Q: What does r2SCAN ΔSCF on r2SCAN+rVV10 geometries give for a surface Ru atom (bonded to H and 9 Ru; level with the adsorbate-free surface's top heavy atom; one of 6 alike) beside reacted SiH3(NiPr2) (split into C6H14NSi (on Ru) and 3 × H (on Ru)) on Ru(0001) (clean surface) (coverage 0.99 per nm²) (remark: its lab check passed, but had no case like this; other products may be lower)?
A: The Ru 3d5/2 binding energy (referenced to the Fermi level, calibrated to one measured line) is 279.69 eV, the ΔEB(Ru 3d5/2) relative to the substrate line is -0.31 eV, the Ru 3d5/2 core-level shift excluding final-state screening, relative to the same line of the substrate is -0.24 eV and the relaxation contribution to the Ru 3d5/2 chemical shift with respect to the substrate peak is -0.07 eV.